First-principles data

We ran DFT (r2SCAN) on the Mössbauer signal from 197Au nuclei in Ba5Au in Cm, monoclinic and found that its Au quadrupole splitting is 1.77 mm/s, its zz component of the Au electric-field-gradient tensor in its principal axis system is 16.5 ×10²¹ V/m² and its electric field gradient asymmetry η at the gold nucleus is 0.27.
When the Mössbauer signal from 193Ir nuclei in La8Ir2In in C2/m, monoclinic is calculated with DFT (r2SCAN), the Ir quadrupole splitting is 2.67 mm/s, the zz component of the Ir electric-field-gradient tensor in its principal axis system is 15.1 ×10²¹ V/m² and the electric field gradient asymmetry η at the iridium nucleus is 0.97.
When the Mössbauer signal from 197Au nuclei in La2PdAuZn4 in Amm2, orthorhombic is calculated with DFT (r2SCAN), the Au quadrupole splitting is 3.59 mm/s, the zz component of the Au electric-field-gradient tensor in its principal axis system is 33.5 ×10²¹ V/m² and the electric field gradient asymmetry η at the gold nucleus is 0.26.
When the Mössbauer signal from 193Ir nuclei in GdIr4B4 in P42/n, tetragonal is calculated with DFT (r2SCAN), the Ir quadrupole splitting is 2.00 mm/s, the zz component of the Ir electric-field-gradient tensor in its principal axis system is 11.4 ×10²¹ V/m² and the electric field gradient asymmetry η at the iridium nucleus is 0.95.
We ran DFT (r2SCAN) on the Mössbauer signal from 193Ir nuclei in CaNi4Ir2 in I4/mmm, tetragonal and found that its Ir quadrupole splitting is 0.28 mm/s, its zz component of the Ir electric-field-gradient tensor in its principal axis system is 1.81 ×10²¹ V/m² and its electric field gradient asymmetry η at the iridium nucleus is 0.00.
We ran DFT (r2SCAN) on the Mössbauer signal from 197Au nuclei in SrMg2Au2Ga2 in R-3m, rhombohedral and found that its Au quadrupole splitting is 1.81 mm/s, its zz component of the Au electric-field-gradient tensor in its principal axis system is 17.1 ×10²¹ V/m² and its electric field gradient asymmetry η at the gold nucleus is 0.00.
We ran DFT (r2SCAN) on the Mössbauer signal from 193Ir nuclei in YNiIrSi2 in I-4m2, tetragonal and found that its Ir quadrupole splitting is -1.70 mm/s, its zz component of the Ir electric-field-gradient tensor in its principal axis system is -11.0 ×10²¹ V/m² and its electric field gradient asymmetry η at the iridium nucleus is 0.00.
When the Mössbauer signal from 193Ir nuclei in La2YIr in Pnma, orthorhombic is calculated with DFT (r2SCAN), the Ir quadrupole splitting is 3.39 mm/s, the zz component of the Ir electric-field-gradient tensor in its principal axis system is 19.6 ×10²¹ V/m² and the electric field gradient asymmetry η at the iridium nucleus is 0.87.
We ran DFT (r2SCAN) on the 197Au Mössbauer spectrum of Ca2Ag5Au4 in Fmmm and found that its Au quadrupole splitting is -2.09 mm/s, its zz component of the Au electric-field-gradient tensor in its principal axis system is -19.6 ×10²¹ V/m² and its electric field gradient asymmetry η at the gold nucleus is 0.16.
We ran DFT (r2SCAN) on the Mössbauer signal from 197Au nuclei in CoAuAl2 in P4/mmm, tetragonal and found that its Au quadrupole splitting is -1.29 mm/s, its zz component of the Au electric-field-gradient tensor in its principal axis system is -12.2 ×10²¹ V/m² and its electric field gradient asymmetry η at the gold nucleus is 0.01.
When the 197Au Mössbauer spectrum of La2Ir4AuGe3 in P-4m2 is calculated with DFT (r2SCAN), the Au quadrupole splitting is -0.32 mm/s, the zz component of the Au electric-field-gradient tensor in its principal axis system is -3.03 ×10²¹ V/m² and the electric field gradient asymmetry η at the gold nucleus is 0.00.
We ran DFT (r2SCAN) on the 197Au Mössbauer spectrum of Hf2AuC in P63/mmc and found that its Au quadrupole splitting is -4.57 mm/s, its zz component of the Au electric-field-gradient tensor in its principal axis system is -43.1 ×10²¹ V/m² and its electric field gradient asymmetry η at the gold nucleus is 0.00.
We ran DFT (r2SCAN) on the Mössbauer signal from 193Ir nuclei in Li3Ir2H9 in P63/mmc, hexagonal and found that its Ir quadrupole splitting is -3.38 mm/s, its zz component of the Ir electric-field-gradient tensor in its principal axis system is -21.9 ×10²¹ V/m² and its electric field gradient asymmetry η at the iridium nucleus is 0.00.
We ran DFT (r2SCAN) on the 193Ir Mössbauer spectrum of Sr4Ir2Ga3 in C2/m and found that its Ir quadrupole splitting is 3.12 mm/s, its zz component of the Ir electric-field-gradient tensor in its principal axis system is 17.6 ×10²¹ V/m² and its electric field gradient asymmetry η at the iridium nucleus is 0.98.
We ran DFT (r2SCAN) on the Mössbauer signal from 193Ir nuclei in Ir2GaAl in P4/mmm, tetragonal and found that its Ir quadrupole splitting is -0.07 mm/s, its zz component of the Ir electric-field-gradient tensor in its principal axis system is -0.48 ×10²¹ V/m² and its electric field gradient asymmetry η at the iridium nucleus is 0.00.
When the Mössbauer signal from 193Ir nuclei in CeIr2B2 in Fddd, orthorhombic is calculated with DFT (r2SCAN), the Ir quadrupole splitting is 3.51 mm/s, the zz component of the Ir electric-field-gradient tensor in its principal axis system is 21.8 ×10²¹ V/m² and the electric field gradient asymmetry η at the iridium nucleus is 0.52.
We ran DFT (r2SCAN) on the Mössbauer signal from 197Au nuclei in Pd3Au2Bi2 in C2/m, monoclinic and found that its Au quadrupole splitting is -1.21 mm/s, its zz component of the Au electric-field-gradient tensor in its principal axis system is -10.6 ×10²¹ V/m² and its electric field gradient asymmetry η at the gold nucleus is 0.71.
We ran DFT (r2SCAN) on the Mössbauer signal from 197Au nuclei in Pd6AuBi2 in C2/m, monoclinic and found that its Au quadrupole splitting is -1.06 mm/s, its zz component of the Au electric-field-gradient tensor in its principal axis system is -9.21 ×10²¹ V/m² and its electric field gradient asymmetry η at the gold nucleus is 0.72.
When the 197Au Mössbauer spectrum of ZrCuAuAl in P63mc is calculated with DFT (r2SCAN), the Au quadrupole splitting is -0.08 mm/s, the zz component of the Au electric-field-gradient tensor in its principal axis system is -0.72 ×10²¹ V/m² and the electric field gradient asymmetry η at the gold nucleus is 0.00.
We ran DFT (r2SCAN) on the Mössbauer signal from 193Ir nuclei in Ca13Ir2 in P-1, triclinic and found that its Ir quadrupole splitting is 0.29 mm/s, its zz component of the Ir electric-field-gradient tensor in its principal axis system is 1.68 ×10²¹ V/m² and its electric field gradient asymmetry η at the iridium nucleus is 0.80.
When the Mössbauer signal from 197Au nuclei in Mg8Au2In in Imm2, orthorhombic is calculated with DFT (r2SCAN), the Au quadrupole splitting is 0.79 mm/s, the zz component of the Au electric-field-gradient tensor in its principal axis system is 7.37 ×10²¹ V/m² and the electric field gradient asymmetry η at the gold nucleus is 0.30.
When the Mössbauer signal from 197Au nuclei in Ti2RhAuAl2 in P-6m2, hexagonal is calculated with DFT (r2SCAN), the Au quadrupole splitting is 2.65 mm/s, the zz component of the Au electric-field-gradient tensor in its principal axis system is 24.9 ×10²¹ V/m² and the electric field gradient asymmetry η at the gold nucleus is 0.05.
We ran DFT (r2SCAN) on the 197Au Mössbauer spectrum of Cu4Ag3Au2 in C2/m and found that its Au quadrupole splitting is 0.32 mm/s, its zz component of the Au electric-field-gradient tensor in its principal axis system is 2.87 ×10²¹ V/m² and its electric field gradient asymmetry η at the gold nucleus is 0.51.
We ran DFT (r2SCAN) on the Mössbauer signal from 193Ir nuclei in La6CoIrPt2 in R3, rhombohedral and found that its Ir quadrupole splitting is 0.04 mm/s, its zz component of the Ir electric-field-gradient tensor in its principal axis system is 0.25 ×10²¹ V/m² and its electric field gradient asymmetry η at the iridium nucleus is 0.00.
We ran DFT (r2SCAN) on the Mössbauer signal from 197Au nuclei in Ag9Au2Sn in P4/mmm, tetragonal and found that its Au quadrupole splitting is 0.16 mm/s, its zz component of the Au electric-field-gradient tensor in its principal axis system is 1.54 ×10²¹ V/m² and its electric field gradient asymmetry η at the gold nucleus is 0.00.
When the 197Au Mössbauer spectrum of Pt5AuZn6 in Cmmm is calculated with DFT (r2SCAN), the Au quadrupole splitting is 2.34 mm/s, the zz component of the Au electric-field-gradient tensor in its principal axis system is 22.0 ×10²¹ V/m² and the electric field gradient asymmetry η at the gold nucleus is 0.09.
When the Mössbauer signal from 197Au nuclei in Sc4PdAu2Zn in R-3m, rhombohedral is calculated with DFT (r2SCAN), the Au quadrupole splitting is 0.26 mm/s, the zz component of the Au electric-field-gradient tensor in its principal axis system is 2.45 ×10²¹ V/m² and the electric field gradient asymmetry η at the gold nucleus is 0.00.
We ran DFT (r2SCAN) on the Mössbauer signal from 193Ir nuclei in YIrPtSi2 in P4/nmm, tetragonal and found that its Ir quadrupole splitting is 0.36 mm/s, its zz component of the Ir electric-field-gradient tensor in its principal axis system is 2.31 ×10²¹ V/m² and its electric field gradient asymmetry η at the iridium nucleus is 0.00.
We ran r2SCAN+rVV10 on the Mössbauer signal from 197Au nuclei in Rb3NaAu2As2 in Pm, monoclinic and found that its Au quadrupole splitting is -5.44 mm/s, its zz component of the Au electric-field-gradient tensor in its principal axis system is -51.0 ×10²¹ V/m² and its electric field gradient asymmetry η at the gold nucleus is 0.19.
When the Mössbauer signal from 193Ir nuclei in Sc2IrGa5 in I4/mmm, tetragonal is calculated with DFT (r2SCAN), the Ir quadrupole splitting is 0.51 mm/s, the zz component of the Ir electric-field-gradient tensor in its principal axis system is 3.34 ×10²¹ V/m² and the electric field gradient asymmetry η at the iridium nucleus is 0.00.
When the Mössbauer signal from 193Ir nuclei in Co2RhIr in P4mm, tetragonal is calculated with DFT (r2SCAN), the Ir quadrupole splitting is 0.71 mm/s, the zz component of the Ir electric-field-gradient tensor in its principal axis system is 4.58 ×10²¹ V/m² and the electric field gradient asymmetry η at the iridium nucleus is 0.00.
We ran DFT (r2SCAN) on the Mössbauer signal from 197Au nuclei in Mg3Au2Al7 in R-3m, rhombohedral and found that its Au quadrupole splitting is -1.91 mm/s, its zz component of the Au electric-field-gradient tensor in its principal axis system is -18.0 ×10²¹ V/m² and its electric field gradient asymmetry η at the gold nucleus is 0.00.